Calculated properties

| crystal | symmetry | case | theory | remark | result | experiment |
|---|---|---|---|---|---|---|
| ordered Cd$_{0.75}$Zn$_{0.25}$Te | P$\bar{4}$3m, no. 215 | - | HSE06 | - | calculated electronic band gap 1.71 eV | - |
| Fe2Cr3O12 | R-3 | - | r2SCAN+U | - | average volume per atom 15.1 Å3/atom | - |
| La$_4$S$_2$Br$_3$ | P$\bar{3}$m1, no. 164 | - | r2SCAN with the coupling to phonons | - | Sommerfeld constant from r2SCAN with any spin-orbit coupling correction included 18.53 mJ/(mol K²) | - |
| tetragonal pentamolybdenum trisilicide | - | - | r2SCAN | - | relative spread of the superconducting gap over the Fermi surface (r2SCAN, with any SOC correction) 40 %; clean-limit λ$_L$ (r2SCAN, SOC-corrected where applicable) 70 nm; intrinsic coherence length ξ$_0$ (r²SCAN, SOC-corrected where applicable) 259 nm; r2SCAN λ⟨ω²⟩ with spin-orbit correction where applied 299 meV²; logarithmic average phonon frequency ω$_{log}$ in r2SCAN, including any spin-orbit correction 22.0 meV | - |
| RhPdIn$_2$ | P4/mmm, no. 123 | - | r2SCAN+rVV10 | - | rigidity modulus 35 GPa; Young's modulus 98 GPa | - |
| Mn$_4$FeCoAs$_4$ | I222, no. 23 | - | r2SCAN | - | highest magnetic moment on any atom 3.87 μ_B; J$_s$ 0.00 T; abs((N_↑ − N_↓)/(N_↑ + N_↓)) at E$_F$ 0.00 %; energy change from FM to the most stable non-FM ordering -243 meV per magnetic atom | - |
| NaPdAl$_4$As$_2$ | R$\bar{3}$m, no. 166 | - | PBEsol | - | rigidity modulus 33 GPa; Young's modulus 82 GPa | - |
| LiCoB4 | Pbam | (111) surface | r2SCAN | - | E$_{surf}$ 1.93 J/m2 | - |
| Ca$_2$CoMnN$_2$ | P4$_2$/mnm, no. 136 | - | r2SCAN | - | highest magnetic moment on any atom 2.94 μ_B; J$_s$ 0.00 T; abs((N_↑ − N_↓)/(N_↑ + N_↓)) at E$_F$ 0.00 % | - |
| zinc-blende GaSb | F-43m | - | r2SCAN+rVV10 | - | ρ$_{calc}$ 5.58 g/cc; formation energy ΔE$_{cp}$ relative to the most competing phases -204 meV/atom; cohesive energy E$_c$ 3.11 eV atom⁻¹ | density 5.6 g/cm³, cohesive energy 139 kcal/mol (four-coordinate structure) |
| ScBeSi | P$\bar{6}$m2, no. 187 | - | PBEsol | - | bulk resistivity at room temperature 12.6 μΩ·cm | - |
| zinc diarsenide | P2$_1$/c, no. 14 | - | perturbation theory (r2SCAN) | - | AMSET input high-frequency relative permittivity 11.5 | - |
| HfTaWSb | Cmcm, no. 63 | - | r2SCAN+rVV10 | - | B$_0$ 179 GPa | - |
| NiMnPt$_2$O$_6$ | Cmmm, no. 65 | - | r2SCAN+U | - | ρ$_{calc}$ 9.16 g/cc; formation energy ΔE$_{cp}$ relative to the most competing phases 85 meV/atom | - |
| NdTiTaO6 | C2 | - | r2SCANh | without LO-TO splitting | maximum zone-center phonon frequency (no LO-TO splitting) 794 cm⁻¹ | - |
| NaSc2PS2(01-15) | R-3m, No. 166 | - | r2SCAN+rVV10 | - | E$_{surf}$ 0.83 J/m2 | - |
| CsSnBi | C222$_1$, no. 20 | - | r2SCAN | - | B$_0$ 12 GPa | - |
| Ca2ZrN2 | R-3m | - | r2SCAN+rVV10 | - | spectral width of the transparent region above the lowest plasmon frequency 0.00 eV; hyperbolic window width ΔE 0.81 eV; C* value in CIELAB colour space 23; L* value 57; a* 22; colour coordinate b* 4 | - |
| Ti$_4$NbCN$_4$ | P6$_3$mc, no. 186 | - | r2SCAN | - | calculated electronic band gap 0.00 eV | - |
| Al$_7$O$_3$N$_5$ (01$\bar{1}$2) | R3m, no. 160 | - | r2SCAN | may be polar | E$_{surf}$ 2.40 J/m2 | - |
| GaBCH$_3$F$_3$ | P$\bar{3}$m1, no. 164 | gap: G0W0 | the Bethe-Salpeter equation (on r2SCAN's bands) | - | Bethe-Salpeter binding energy E$_b$ of the first singlet exciton 1.899 eV; first bright exciton energy above S$_1$ 222 meV; E(first non-dark singlet) − E(S$_1$) 222 meV; total oscillator strength f$_{tot}$ of the first bright exciton 4.95 per nm³; polarization-maximized oscillator strength of the lowest bright excitonic transition 7.4 per nm³; energy of the lowest singlet exciton relative to the lowest triplet 2161.9 meV | - |
| AlTiSbO$_6$ | P4$_2$nm, no. 102 | temperature: 300 | r2SCAN | - | LTC in the direction of easiest heat flow at 300 K from the phonon Boltzmann equation at the r2SCAN level 16.39 W m-1 K-1; direction-averaged phonon thermal conductivity of the isotopically pure crystal at 300 K from the Boltzmann transport equation with r2SCAN 15.68 W m-1 K-1; proportion of heat-carrying phonon scattering due to four-phonon interactions in an r2SCAN BTE calculation at 300 K 3.1 %; phonon mean free path at 50% cumulative lattice thermal conductivity at 300 K (BTE, r2SCAN) 65.4 nm; κ$_{ph}$,a (300 K, r2SCAN BTE) 15.15 W m-1 K-1; lattice contribution to the thermal conductivity along b at 300 K (Boltzmann transport, r2SCAN meta-GGA) 15.15 W m-1 K-1 | - |
| TiW$_7$ (2 0 1) | P4/mmm, no. 123 | - | r2SCAN | - | E$_{surf}$ 3.70 J/m2 | - |
| Cu$_2$MnTi$_2$O$_8$ | Pmn2$_1$, no. 31 | - | HSE06, on the structure from r2SCAN+U | - | optical permittivity ε$_{opt}$ 5.45 | - |